DFT results

r2SCAN meta-GGA gives CoTi2S4 in C2/m (at 6 GPa) a volume of 14.8 Å³/atom.

PET-OMat-S+D3(BJ) (machine-learned potential) gives Ga5InTe3Se3 in Cm a formation energy of -0.40 eV/atom.

HSE06 hybrid DFT gives Ga3AlNAs3 in P3m1 a volume of 19.9 Å³/atom.

r2SCAN meta-GGA gives Ga5Te6 in C2/m a lowest optical phonon at the zone centre (negative if imaginary) of 47.53 cm⁻¹.

HSE03 predicts that GaIn2PtZr4 in I4/mmm has a density of states within about 0.4 eV of the Fermi level of 0.597 states/eV per atom.

rSCAN predicts that antifluorite Mg2Ge in Fm-3m has a volume of 21.6 Å³/atom.

r2SCAN meta-GGA gives orthorhombic perovskite strontium stannate in Pnma (+5.4% [001]/[010] shear strain) a mean electron effective mass of 0.36 m_e.

r2SCAN meta-GGA gives RhZnTi4 in P4/nmm (under 16 GPa) a lattice constant a of 2.973 Å, a lattice constant c of 19.42 Å, a density of 6.960 g/cm³, a mean distance to the nearest neighbour of 2.629 Å, a shortest distance from Rh to its first shell of neighbours of 2.613 Å and a longest distance from Rh to its first shell of neighbours of 2.615 Å.

HSE06 hybrid DFT gives GaIn4N5 in I-4 (biaxially strained by -1.2% in the (001) plane) a volume of 14.4 Å³/atom.

vdW-DF3-opt2 predicts that WNb2ZrS8 in P3m1 has a volume of 19.6 Å³/atom.

r2SCAN+D3(BJ) gives SbAs5S3Se6 in Cm (ε_[100] = +3%, uniaxial) a mean electron effective mass of 0.19 m_e.

MACE-MPA-0+D3(BJ) (machine-learned potential) gives Pt2Hf2VS10 in P-3m1 a lowest optical phonon at the zone centre (negative if imaginary) of -94.54 cm⁻¹.